{"formula": "amorphous InGaZnO4 (cooled at 3 K/ps)", "case": "O atom (bonded to 3 In and 1 Ga; 2.95 Å from the defect) at an O vacancy with one H 3.4 Å away (charge -1; as H on metal; the missing O was bonded to 2 Ga and 2 Zn; the metals nearest to the vacant site are Zn at 1.3 Å, Zn at 1.6 Å, Ga at 2.3 Å, In at 2.8 Å and Ga at 3.2 Å)", "xc": "LAK on r²SCAN geometries", "remark": "such values missed their lab check; a learned potential made the glass; it may ionize in a larger cell; metals trap two of the electrons, and in HSE06 such forms are almost never as stable as charge +1", "C_Q (e²qQ/h) of ¹⁷O [MHz]": -2.42}
{"formula": "HfS2, P-3m1 phase, with 4.17% of Hf replaced by Re (6.2 × 10^20 cm^-3)", "case": "neutral dopants periodically arranged in the layered bulk, cell fixed to the undoped r2SCAN+rVV10 one, spin-orbit interaction omitted", "xc": "TASK on r²SCAN+rVV10 geometries", "remark": "not checked against measurements", "shift of the valence band maximum on doping, referenced to the host atomic cores [eV]": 0.002, "unfolded weight at the valence band edge Ev [%]": 92, "rhenium character of the valence band edge [%]": 1.8, "VBM exchange splitting ΔEex (minority − majority) [eV]": 0.005, "CBM energy of the doped crystal relative to the pristine CBM, after alignment at the host cores [eV]": -0.040, "spectral weight PKm(k) of the conduction band edge state [%]": 69}
{"formula": "Si", "case": "substitutional Ge dopant paired with a substitutional Au dopant, total magnetic moment 3 μB for q = 0 and 2 μB for q = -1, metastable configuration at q = -1", "xc": "DFT (r2SCAN)", "remark": "the spin is unsure; the pair isn't bound at some charges; such values missed their lab check", "energy released on relaxing charge state 0 from the equilibrium geometry of charge state -1 to its own [eV]": 0.13, "Huang–Rhys factor in charge state 0, starting from the geometry of charge state -1": 8.9, "effective phonon energy ħΩ in charge state 0, along the 0/-1 configuration coordinate [meV]": 15, "energy released on relaxing charge state -1 from the equilibrium geometry of charge state 0 to its own [eV]": 0.07, "Huang–Rhys factor in charge state -1, starting from the geometry of charge state 0": 4.7, "effective phonon energy ħΩ in charge state -1, along the 0/-1 configuration coordinate [meV]": 14}
{"formula": "elementary step MoBr4* → MoBr3* + Br* on CO-covered Mo(110) with 10.7 preadsorbed CO per nm²", "case": "supercell area of 1.12 nm²", "xc": "optB88-vdW//rev-vdW-DF2", "remark": "the same calculation in rev-vdW-DF2 missed its lab check on clean surfaces' barriers; the clean surface's value is doubtful; it binds differently on the clean surface", "transition-state energy relative to that on the clean surface, both referenced to the gas phase [eV]": 4.81}
{"formula": "amorphous HfSiO4", "case": "reaction Si-O + CH3OH → Si-OCH3 + H-O of one molecule with one Si-O bond, mean over 3 typical bonds", "xc": "rev-vdW-DF2 on r²SCAN+rVV10 geometries", "remark": "the same calculation in r2SCAN+rVV10 missed its lab check on reaction energies; a learned potential made the glass; the search is unsure in glasses with a metal; at some sites the attacked bond doesn't fully break", "energy change on reaction, starting from the free gas and the gas-free glass (negative when favoured) [eV]": 0.96}
{"formula": "Ag", "sg": "Fm-3m", "case": "Na on Ag's site", "xc": "DFT (r2SCAN)", "remark": "not checked against measurements", "solution energy of Na relative to bulk Na [eV]": 0.10}
{"formula": "the gas-phase protolysis WCl5F + HF → WCl4F2 + HCl", "xc": "transition-state theory with Eckart tunneling on PBE0-D3(BJ)//ωB97X-D3(BJ)", "remark": "the same calculation in ωB97M-V missed its lab check on rates", "common logarithm of the high-pressure limiting rate coefficient in cm³ molecule⁻¹ s⁻¹ at 100 °C": -24.5, "common logarithm of the high-pressure limiting rate coefficient in cm³ molecule⁻¹ s⁻¹ at 200 °C": -22.1, "common logarithm of the high-pressure limiting rate coefficient in cm³ molecule⁻¹ s⁻¹ at 300 °C": -20.5, "common logarithm of the high-pressure limiting rate coefficient in cm³ molecule⁻¹ s⁻¹ at 400 °C": -19.4}
{"formula": "substitutional W on Si sites at the (101) twin boundary of MnP-type NiSi", "case": "solute coverage of one atom per 1.01 nm²", "xc": "RPBE", "remark": "not checked against measurements; the fracture surfaces are metastable; may depend strongly on the coverage", "change in Griffith work of interfacial separation per solute atom (Rice-Wang, negative if embrittling), solute kept at the site where cleavage finds it [eV]": 0.19}
{"formula": "Sb-doped rutile GeO2 (P42/mnm) with 4.17% of the Ge sites substituted (1.5×10²¹ cm⁻³)", "case": "regularly spaced neutral dopants, constrained to the pristine r2SCAN cell, no SO coupling", "xc": "LAK on r²SCAN geometries", "remark": "the same calculation in HSE06 missed its lab check", "computed shift in band-gap energy when the undoped host is given as many electrons, balanced by a uniform positive background charge [eV]": 0.005, "shift of the absorption edge to higher energy in the dopant-free host with the same number of extra electrons in jellium [eV]": 1.509, "electron optical effective mass (undoped host, same electron concentration, jellium background) [m0]": 0.489, "unscreened plasma energy ħω_p of the undoped host at the same electron density in jellium [eV]": 2.05}
{"formula": "bare wurtzite ZnO(10-10) surface", "case": "Cl atom (in Cl2Ti; bonded to Ti, and to 2 Zn of the surface) of the adsorbed product of the step TiCl3* → TiCl2* + Cl* (earlier: TiCl4 dissociates at its bond to Cl), adsorbate coverage of 0.75 per nm²", "xc": "r²SCAN on r²SCAN+rVV10 geometries", "remark": "the product may have lower forms", "Q_Bader of Cl (ground state) [e]": -0.62, "final-state Bader charge of Cl, including the core-hole charge [e]": 0.05, "ΔN_Bader of the adsorbate (core-hole state minus ground state, overestimates charge transfer)": 0.31}
{"formula": "amorphous oxide of In and Ga in the atomic ratio 1:1", "case": "O atom (neighbours In at 2.07 Å (which has 6 O), In at 2.16 Å (6 O), In at 2.19 Å (5 O), In at 2.21 Å (5 O)), sample 7, generated by quenching, no defect introduced", "xc": "LAK ΔSCF on r²SCAN geometries", "remark": "not checked against measurements; a learned potential made the glass", "O 1s core-level binding energy shift relative to the O average in the defect-free film [eV]": 0.17}
{"formula": "amorphous Ga-Zn oxide (Ga:Zn = 1:1)", "case": "O atom (bonded to 2 Ga and 1 Zn at 1.81 to 1.93 Å), defect-free, quenched sample 3", "xc": "LAK on r²SCAN geometries", "remark": "such values missed their lab check; a learned potential made the glass", "C_Q (e²qQ/h) of ¹⁷O [MHz]": 4.89}
{"formula": "GaN", "case": "S incorporated on the N sublattice paired with Mn incorporated on the Ga sublattice, total magnetic moment 4 μB for q = +1 and 5 μB for q = 0, metastable configuration at q = +1", "xc": "DFT (r2SCAN)", "remark": "such energies were too low in their lab check", "vertical emission energy for radiative capture of an electron by the defect in charge state +1 [eV]": 0.73, "vertical electron photoionization energy of the defect in charge state 0 [eV]": 1.94, "vertical emission energy for radiative capture of a hole by the defect in charge state 0 [eV]": 0.43, "E_opt (vertical), hole photoionization to the valence band from charge +1 [eV]": 1.64}
{"formula": "tetragonal (P42/nmc) ZrO2 doped with Ca on 3.12% of the cation sites, with compensating vacancies on 1.56% and uncompensated vacancies on 3.12% of the O sites", "case": "σ = 0, single SQS configuration, Zr31CaO61", "xc": "r²SCAN+rVV10", "remark": "this method missed its lab check", "energy relative to the polar o-phase (Pca2_1) [meV per formula unit]": 7.1}
{"formula": "a-SiO2 on a-InGaZnO4 (model 2)", "case": "In atom (bonded to 5 O at 2.05 to 2.21 Å; 5.7 Å from the defect's centre; 3.4 Å into the amorphous InGaZnO4 from the interface) at an O vacancy with added H (charge +3; 0.6 Å into the amorphous InGaZnO4 from the interface) in a stack", "xc": "HSE06 ΔSCF", "remark": "atoms' shifts narrowly missed their lab check; one small model of the interface; includes a wider rearrangement of the stack; atoms move off their sites; the passivant doesn't stay bonded at the defect", "In 3d chemical shift relative to the same atom in the absence of the defect [eV]": 0.78}
{"formula": "SiH3(NMe2) adsorbed on fluorinated bixbyite Y2O3(111), with 9.3 F per nm²", "case": "coverage 0.52 per nm², intact", "xc": "HSE06-D3//r²SCAN+rVV10", "remark": "not checked against measurements; one of several forms of this termination", "Ead (negative values indicate attraction to the surface) [eV]": -1.25}
{"formula": "amorphous In2O3", "case": "O atom (bonded to 3 In at 2.07 to 2.11 Å), defect-free, quenched sample 5", "xc": "LAK on r²SCAN geometries", "remark": "such values missed their lab check; a learned potential made the glass", "C_Q (e²qQ/h) of ¹⁷O [MHz]": 5.67}
{"formula": "amorphous Ga-Zn oxide (Ga:Zn = 1:5)", "case": "O atom (bonded to 4 Zn; 3.89 Å from the defect) at interstitial H (charge -1; as a hydroxyl; nearest metals Zn at 2.4 Å, Zn at 2.5 Å, Zn at 2.5 Å, Zn at 2.8 Å and Zn at 3.1 Å)", "xc": "LAK on r²SCAN geometries", "remark": "such values missed their lab check; a learned potential made the glass; it may ionize in a larger cell; metals trap two of the electrons, and in HSE06 such forms are almost never as stable as charge +1", "C_Q (e²qQ/h) of ¹⁷O [MHz]": -1.61}
{"formula": "uncovered W(100) substrate", "case": "one impact of a neutral 25 eV He atom, perpendicular impact on a slab at 0 K, lateral offsets of 1.86 and 1.99 Å from two uppermost W atoms, depth positive below the highest host atom and negative above", "xc": "r²SCAN molecular dynamics", "remark": "one trajectory, not a mean", "potential energy gain after 12.4 fs [eV]": 13.19, "potential energy gain after 14.9 fs [eV]": 7.34, "potential energy gain after 28.4 fs [eV]": 22.43, "potential energy gain after 50.9 fs [eV]": 9.43, "potential energy gain after 125.9 fs [eV]": 14.51, "potential energy gain after 276.3 fs [eV]": 13.30}
{"formula": "TiSi", "sg": "No. 62", "case": "Ca incorporated on the Ti sublattice, Δμi ≤ 0 and vacancy E_f ≥ 0 as the only bounds on the rich limits, no limits from other compounds", "xc": "PBEsol on r²SCAN geometries", "remark": "not checked against measurements", "Ca impurity formation energy in the Ti-rich limit, referenced to bulk Ca [eV]": 2.37, "Ca impurity formation energy in the Si-rich limit, referenced to bulk Ca [eV]": 0.66}
{"formula": "Ti2AlC", "sg": "No. 194", "case": "migration of the Cl interstitial, slowest direction, parallel to [001]", "xc": "r²SCAN + harmonic transition-state theory", "remark": "not checked against measurements; one saddle of the network is mostly a move of host atoms, with an assumed prefactor; a lower path may have been missed; most of the impurity would be trapped at vacancies, so a measured diffusivity would be lower", "log10 of the diffusion coefficient in m²/s at 100 °C": -74.2, "log10 of the diffusion coefficient in m²/s at 400 °C": -43.9, "log10 of the diffusion coefficient in m²/s at 800 °C": -29.8, "effective activation energy of diffusivity, −kB d(ln D)/d(1/T), at 400 °C [eV]": 5.04, "log10 of the diffusion pre-exponential factor D0 (m²/s) at 400 °C": -6.1}
{"formula": "layered hexagonal (held flat) AlN with Ca on 16.7% of the cation sites and Zr on 16.7% of the cation sites", "case": "clamped to the wurtzite phase's (0001) plane at +3% biaxial strain, one quasi-random Al32Ca8Zr8N48 cell", "xc": "r²SCAN+rVV10", "Bader charge of Al (average) [e]": 2.50, "Bader charge of Ca (average) [e]": 1.39, "Bader charge of Zr (average) [e]": 2.29, "Bader charge of N (average) [e]": -2.28}
{"formula": "(10-10) face of AlN whose topmost Al atoms each carry one OH and whose topmost N atoms each carry one H", "case": "band of the antisymmetric Al-N stretch of NH bonded to three Al (one mode per cell) at the reacting site after the step O-H* + HfCl4 → O-HfCl3* + HCl, 0.9 nm² surface cell", "xc": "DFT (PBEsol)", "remark": "the product may have lower forms", "harmonic wavenumber [cm^-1]": 665}
{"formula": "the transition state of the gas-phase protolysis Sc(acac)3 + HCl → Sc(acac)2Cl + Hacac", "case": "singlet path; Hacac: acetylacetone (enol), acac: acetylacetonate", "xc": "ωB97X-D3(BJ)", "r(H–O) for the bond being formed [angstrom]": 1.16, "MBO(H···O) for the bond being formed": 0.47}